| compound | space group | case | functional | ionization energy [eV] |
|---|---|---|---|---|
| Cl1 H2 La1 | R-3m | free-standing 2D crystal, 2 layers | TASK | 6.53 |